r2SCAN meta-GGA predicts that Ta6NbCo6 (R-3m) has a volume of 14.1 Å³ per atom.

PET-MAD-S 1.6+D3(BJ) (machine-learned potential) predicts that a neutral In-on-Al antisite (site 2 of 7) in InAl7P6As2 (Cm) (32-atom cell, from the pure elements) has a formation energy of 0.72 eV.

SevenNet-l3i5 (machine-learned potential) gives Y2Mn2ReNiSi4 (I-4, tetragonal) a shear modulus (Hill average) of 52.44 GPa, a Young's modulus (Hill average) of 139.0 GPa, a highest zone-centre vibration of the computed cell of 414.3 cm⁻¹, an energy of mixing from Y2Mn3NiSi4 and Y2Re3NiSi4 in the P-4m2 structure of 3.753 meV/atom, a Poisson's ratio (Hill average) of 0.326 and a longitudinal speed of sound in a polycrystal of 5.517 km/s.

DFT (PBEsol) predicts that the (001) surface of La2BiTe (I4_1/amd, tetragonal) (9.7 Å film) (remark: doubtful) has a work function of 3.19 eV.